{"formula": "Ag6AsPS8", "sg": "Pm", "xc": "DFT-LDA", "computed band gap [eV]": 0.61}
{"formula": "orthorhombic AlO", "sg": "Imm2", "case": "(010) biaxial strain, ε = -3%", "xc": "PBE0", "computed band gap [eV]": 3.69}
{"formula": "Ti2HgBr4", "sg": "C2/m", "xc": "hybrid DFT (HSE06)", "computed band gap [eV]": 0.72}
{"formula": "C14H18Au2Cl4N2", "sg": "C2/m", "xc": "HSE06+D3", "computed band gap [eV]": 2.69}
{"formula": "KHg2Cl5", "sg": "Immm", "xc": "DSH", "computed band gap [eV]": 3.26}
{"formula": "rhombohedral BaNi4O8", "sg": "R-3m", "xc": "r2SCAN-L", "computed band gap [eV]": 0.00}
{"formula": "orthorhombic In5GaAs4Sb2", "sg": "Pmm2", "xc": "SCAN", "computed band gap [eV]": 0.00}
{"formula": "tetragonal Mo2FeGaN", "sg": "P4/mmm", "xc": "hybrid DFT (HSE06)", "remark": "doubtful", "computed band gap [eV]": 0.00}
{"formula": "monoclinic C4H6N2Se3", "sg": "P21/c", "xc": "HSE12", "computed band gap [eV]": 3.52}
{"formula": "trigonal Pt5S8Se2", "sg": "P-3m1", "case": "external pressure of 1.5 GPa", "xc": "TPSSh", "computed band gap [eV]": 0.59}
{"formula": "Ag3CuAl2", "sg": "Amm2", "xc": "OFR2", "computed band gap [eV]": 0.00}
{"formula": "Pd2CuGa", "sg": "P4/mmm", "case": "+1.6% biaxial strain in the (001) plane, other dimensions held", "xc": "HISS", "computed band gap [eV]": 0.00}
{"formula": "Na2ZnSiS4", "sg": "I-4", "case": "at 2 GPa", "xc": "rev-vdW-DF2+U", "computed band gap [eV]": 3.35}
{"formula": "rhombohedral Na5H4F", "sg": "R-3m", "case": "(0001) biaxial strain, ε = -0.5%", "xc": "DD-r2SCANH", "computed band gap [eV]": 6.46}
{"formula": "orthorhombic W4Ru2CoCu", "sg": "Amm2", "case": "+2% [001] uniaxial strain", "xc": "DFT-LDA", "computed band gap [eV]": 0.00}
{"formula": "orthorhombic Ba2Ag2O2Se", "sg": "Immm", "xc": "OFR2", "computed band gap [eV]": 0.33}
{"formula": "Ti3Pt4", "sg": "I4/mmm", "xc": "HSE12s", "computed band gap [eV]": 0.00}
{"formula": "hexagonal MnAl2Ge", "sg": "P63/mmc", "case": "same cell size and shape as MnAl2Si", "xc": "DFT (r2SCAN)", "computed band gap [eV]": 0.00}
{"formula": "2H-ScCuO2", "sg": "P63/mmc", "case": "uniaxial ε_[0001] = +1.5%, ε⊥ = 0", "xc": "M06-2X", "remark": "doubtful: the step to a band edge, which was taken from another method's bands, may not hold here", "computed band gap [eV]": 7.03, "measured": "unstrained ScCuO2 (phase not stated): optical gap = 3.3 eV"}
{"formula": "trigonal Ti2SnS3Se3", "sg": "P3m1", "xc": "hybrid DFT (HSE06)", "remark": "doubtful", "computed band gap [eV]": 0.23}
{"formula": "monoclinic HfSn3S4Se2Te2", "sg": "Cm", "xc": "HSE06+D3(BJ)", "computed band gap [eV]": 0.00}
{"formula": "cubic ThRhAs", "sg": "F-43m", "xc": "hybrid DFT (HSE06)", "computed band gap [eV]": 1.22}
{"formula": "Sc2CI2", "sg": "P-3m1", "case": "-1.5% biaxial strain in the (0001) plane, other dimensions held", "xc": "M06-SX", "computed band gap [eV]": 0.68}
{"formula": "rhombohedral NaCl3", "sg": "R-3m", "xc": "TASK", "computed band gap [eV]": 3.02}